Simulation summary

SiBrCl3 adsorbed on Si-terminated C49-TiSi2(021) (axes a < c < b) / optB88-vdW//rev-vdW-DF2 (remark: the same calculation in rev-vdW-DF2 missed its lab check on binding energies) / ΔG_ads (harmonic approximation, 200 °C, 10 Pa): 0.77 eV / ΔG_ads (harmonic approximation, 300 °C, 10 Pa): 1.01 eV / ΔG_ads (harmonic approximation, 400 °C, 10 Pa): 1.26 eV
Mo(111) with adsorbed NO / r2SCAN+rVV10//rev-vdW-DF2 (remark: the same calculation in rev-vdW-DF2 missed its lab check on binding energies) / ΔG_ads (harmonic approximation, 200 °C, 10 Pa): -2.37 eV / ΔG_ads (harmonic approximation, 300 °C, 10 Pa): -2.12 eV / ΔG_ads (harmonic approximation, 400 °C, 10 Pa): -1.86 eV
Rh(acac)(CO)2 adsorbed on Al/Rh-terminated RhAl(110), acac: acetylacetonate / r2SCAN+rVV10//rev-vdW-DF2 (remark: the same calculation in rev-vdW-DF2 missed its lab check on binding energies) / ΔG_ads (harmonic approximation, 200 °C, 10 Pa): -1.66 eV / ΔG_ads (harmonic approximation, 300 °C, 10 Pa): -1.33 eV / ΔG_ads (harmonic approximation, 400 °C, 10 Pa): -1.01 eV
MoF3 bound to the silicon-terminated (10-11) face of hexagonal-phase MoSi2 / rev-vdW-DF2 (remark: this method missed its lab check on binding energies; the surface itself rearranges; a bond is so stretched that an adsorbate may be little more than its pieces; some starts fell apart, so it may be short-lived) / ΔG_ads (harmonic approximation, 200 °C, 10 Pa): -2.47 eV / ΔG_ads (harmonic approximation, 300 °C, 10 Pa): -2.19 eV / ΔG_ads (harmonic approximation, 400 °C, 10 Pa): -1.92 eV
PF3 adsorbed on the Ni/Si-terminated NiSi(111) surface / rev-vdW-DF2 (remark: this method missed its lab check on binding energies) / ΔG_ads (harmonic approximation, 200 °C, 10 Pa): 0.43 eV / ΔG_ads (harmonic approximation, 300 °C, 10 Pa): 0.67 eV / ΔG_ads (harmonic approximation, 400 °C, 10 Pa): 0.92 eV
C2H2 adsorbed on Ir(211) / RPBE//rev-vdW-DF2 (remark: the same calculation in rev-vdW-DF2 missed its lab check on binding energies) / ΔG_ads (harmonic approximation, 200 °C, 10 Pa): -1.26 eV / ΔG_ads (harmonic approximation, 300 °C, 10 Pa): -1.00 eV / ΔG_ads (harmonic approximation, 400 °C, 10 Pa): -0.74 eV
CpH on the N/Ti-terminated TiN(100) surface / optB88-vdW//rev-vdW-DF2 (remark: the same calculation in rev-vdW-DF2 missed its lab check on binding energies) / ΔG_ads (harmonic approximation, 200 °C, 10 Pa): 0.42 eV / ΔG_ads (harmonic approximation, 300 °C, 10 Pa): 0.66 eV / ΔG_ads (harmonic approximation, 400 °C, 10 Pa): 0.90 eV
CH3CH2CHCH2 adsorbed on Ru(10-11) / r2SCAN+rVV10//rev-vdW-DF2 (remark: the same calculation in rev-vdW-DF2 missed its lab check on binding energies) / ΔG_ads (harmonic approximation, 200 °C, 10 Pa): -0.77 eV / ΔG_ads (harmonic approximation, 300 °C, 10 Pa): -0.49 eV / ΔG_ads (harmonic approximation, 400 °C, 10 Pa): -0.21 eV
Zn_ad on Cu(111) / optB88-vdW//rev-vdW-DF2 (remark: the same calculation in rev-vdW-DF2 missed its lab check on binding energies) / ΔG_ads (harmonic approximation, 200 °C, 10 Pa): -0.13 eV / ΔG_ads (harmonic approximation, 300 °C, 10 Pa): 0.06 eV / ΔG_ads (harmonic approximation, 400 °C, 10 Pa): 0.26 eV
Rh(111) with adsorbed (CH3)3CNH2 / r2SCAN+rVV10//rev-vdW-DF2 (remark: the same calculation in rev-vdW-DF2 missed its lab check on binding energies; the slab's lower magnetic state isn't used) / ΔG_ads (harmonic approximation, 200 °C, 10 Pa): -0.37 eV / ΔG_ads (harmonic approximation, 300 °C, 10 Pa): -0.11 eV / ΔG_ads (harmonic approximation, 400 °C, 10 Pa): 0.15 eV
ring fragment cyclo[CH(CH2CH3)CH2CH2CH2CH2] adsorbed on the Al-terminated RuAl(100) facet / optB88-vdW//rev-vdW-DF2 (remark: the same calculation in rev-vdW-DF2 missed its lab check on binding energies) / ΔG_ads (harmonic approximation, 200 °C, 10 Pa): 0.56 eV / ΔG_ads (harmonic approximation, 300 °C, 10 Pa): 0.81 eV / ΔG_ads (harmonic approximation, 400 °C, 10 Pa): 1.06 eV
Al(N(CH3)2)2Cl adsorbed on Al/Ni-terminated NiAl(110) / r2SCAN+rVV10//rev-vdW-DF2 (remark: the same calculation in rev-vdW-DF2 missed its lab check on binding energies) / ΔG_ads (harmonic approximation, 200 °C, 10 Pa): -1.29 eV / ΔG_ads (harmonic approximation, 300 °C, 10 Pa): -0.97 eV / ΔG_ads (harmonic approximation, 400 °C, 10 Pa): -0.65 eV
Co(iPr-amd)2 adsorbed on Co/Si-terminated CoSi2(110), iPr-amd: N,N'-diisopropylacetamidinate / r2SCAN+rVV10//rev-vdW-DF2 (remark: the same calculation in rev-vdW-DF2 missed its lab check on binding energies; may be bound too weakly, as this method favours another spin) / ΔG_ads (harmonic approximation, 200 °C, 10 Pa): -0.53 eV / ΔG_ads (harmonic approximation, 300 °C, 10 Pa): -0.15 eV / ΔG_ads (harmonic approximation, 400 °C, 10 Pa): 0.22 eV
Al(CH3)2Br adsorbed on the Al/Sc-terminated Al3Sc(111) surface / rev-vdW-DF2 (remark: this method missed its lab check on binding energies; some starts fell apart, so it may be short-lived) / ΔG_ads (harmonic approximation, 200 °C, 10 Pa): -0.13 eV / ΔG_ads (harmonic approximation, 300 °C, 10 Pa): 0.14 eV / ΔG_ads (harmonic approximation, 400 °C, 10 Pa): 0.41 eV
SiF3CH3 adspecies on the Si termination of TaSi2(10-12) / rev-vdW-DF2 (remark: this method missed its lab check on binding energies) / ΔG_ads (harmonic approximation, 200 °C, 10 Pa): 0.81 eV / ΔG_ads (harmonic approximation, 300 °C, 10 Pa): 1.03 eV / ΔG_ads (harmonic approximation, 400 °C, 10 Pa): 1.25 eV
CH3CH2I adsorbed on Co(0001) / optB88-vdW//rev-vdW-DF2 (remark: the same calculation in rev-vdW-DF2 missed its lab check on binding energies) / ΔG_ads (harmonic approximation, 200 °C, 10 Pa): 0.14 eV / ΔG_ads (harmonic approximation, 300 °C, 10 Pa): 0.38 eV / ΔG_ads (harmonic approximation, 400 °C, 10 Pa): 0.62 eV
C2H2 adspecies on the Al termination of Al3Ti(110) / RPBE//rev-vdW-DF2 (remark: the same calculation in rev-vdW-DF2 missed its lab check on binding energies) / ΔG_ads (harmonic approximation, 200 °C, 10 Pa): -0.25 eV / ΔG_ads (harmonic approximation, 300 °C, 10 Pa): 0.01 eV / ΔG_ads (harmonic approximation, 400 °C, 10 Pa): 0.27 eV
CpH on the Al/Co-terminated CoAl(110) surface / optB88-vdW//rev-vdW-DF2 (remark: the same calculation in rev-vdW-DF2 missed its lab check on binding energies) / ΔG_ads (harmonic approximation, 200 °C, 10 Pa): -0.42 eV / ΔG_ads (harmonic approximation, 300 °C, 10 Pa): -0.14 eV / ΔG_ads (harmonic approximation, 400 °C, 10 Pa): 0.14 eV
SiBr2Cl2 adsorbed on Si-terminated tetragonal WSi2(112) / optB88-vdW//rev-vdW-DF2 (remark: the same calculation in rev-vdW-DF2 missed its lab check on binding energies) / ΔG_ads (harmonic approximation, 200 °C, 10 Pa): 0.71 eV / ΔG_ads (harmonic approximation, 300 °C, 10 Pa): 0.96 eV / ΔG_ads (harmonic approximation, 400 °C, 10 Pa): 1.22 eV
Al(Me-amd)I2 surface species on Al/Ir-terminated IrAl(110), Me-amd: N,N'-dimethylacetamidinate / optB88-vdW//rev-vdW-DF2 (remark: the same calculation in rev-vdW-DF2 missed its lab check on binding energies; an adsorbate has partly split; some starts fell apart, so it may be short-lived) / ΔG_ads (harmonic approximation, 200 °C, 10 Pa): -0.86 eV / ΔG_ads (harmonic approximation, 300 °C, 10 Pa): -0.51 eV / ΔG_ads (harmonic approximation, 400 °C, 10 Pa): -0.16 eV
TaF5 adspecies on the Al termination of Al3Ta(110) / optB88-vdW//rev-vdW-DF2 (remark: the same calculation in rev-vdW-DF2 missed its lab check on binding energies) / ΔG_ads (harmonic approximation, 200 °C, 10 Pa): -0.92 eV / ΔG_ads (harmonic approximation, 300 °C, 10 Pa): -0.63 eV / ΔG_ads (harmonic approximation, 400 °C, 10 Pa): -0.35 eV
SiH3Cl* on Si-terminated TiSi(210) (cell axes b < c < a) / optB88-vdW//rev-vdW-DF2 (remark: the same calculation in rev-vdW-DF2 missed its lab check on binding energies) / ΔG_ads (harmonic approximation, 200 °C, 10 Pa): -0.08 eV / ΔG_ads (harmonic approximation, 300 °C, 10 Pa): 0.18 eV / ΔG_ads (harmonic approximation, 400 °C, 10 Pa): 0.44 eV
NiCp2 adsorbed on Ni-terminated δ-Ni2Si(100) (axes b < a < c) / rev-vdW-DF2 (remark: this method missed its lab check on binding energies) / ΔG_ads (harmonic approximation, 200 °C, 10 Pa): -0.35 eV / ΔG_ads (harmonic approximation, 300 °C, 10 Pa): -0.07 eV / ΔG_ads (harmonic approximation, 400 °C, 10 Pa): 0.21 eV